Calculated properties

DFT (r2SCAN) run on Co at the coincidence interface of Rh(111) with bcc Ta(110), one solute atom per 0.75 nm², matched at 6:5 surface cells, rotated by 19.5°, Ta strained by -0.4% and -2.4% (remark: not checked against measurements; an idealized interface, with no sites tried inside the Ta; the host has moments that may be an artifact; the conductor would break within itself first) finished: free-surface segregation energy of a solute from a substitutional site in bulk Rh to the Rh fracture surface (negative if bound) = -0.25 eV
DFT (r2SCAN) run on Mo at the Rh(111)/TaN(0001) coincidence interface with N-terminated WC-type TaN, 1 solute per 1.00 nm², 16:13 surface unit cell match, twist angle 13.9°, TaN strain 1.5% and 1.5% (remark: not checked against measurements; an idealized interface, with no sites tried inside the TaN; the host has moments that may be an artifact; the fracture surfaces are metastable) finished: E_seg,FS (solute, bulk Rh substitutional site to TaN fracture surface, negative if bound) = 0.18 eV
DFT (r2SCAN) run on Pd at the Rh(111)/α-Al₂O₃(0001) coincidence interface with Al-terminated α-Al₂O₃, 1 solute per 0.75 nm², 3:1 surface unit cell match, twist angle 30°, Al₂O₃ strain -2.2% and -2.2% (remark: not checked against measurements; an idealized interface, with no sites tried inside the Al2O3; the cell's two interfaces act on each other across the thin layer; the host has moments that may be an artifact) finished: free-surface segregation energy of a solute from a substitutional site in bulk Rh to the Rh fracture surface (negative if bound) = -0.46 eV
DFT (r2SCAN) run on Ta at the coincidence interface of Rh(111) with N-terminated wurtzite AlN(000-1), one solute atom per 0.75 nm², matched at 4:3 surface cells, rotated by 30°, AlN strained by -0.1% and -0.1% (remark: not checked against measurements; an idealized interface, with no sites tried inside the AlN) finished: free-surface segregation energy of a solute from a substitutional site in bulk Rh to the Rh fracture surface (negative if bound) = -0.41 eV
DFT (r2SCAN) run on Sn at the Rh/TiN coincidence phase boundary with (111) planes facing each other and N-terminated TiN, 1 solute per 1.00 nm², 16:13 surface unit cell match, twist angle 13.9°, TiN strain -0.4% and -0.4% (remark: not checked against measurements; an idealized interface, with no sites tried inside the TiN; the host has moments that may be an artifact) finished: E_seg,FS (solute, bulk Rh substitutional site to TiN fracture surface, negative if bound) = -1.03 eV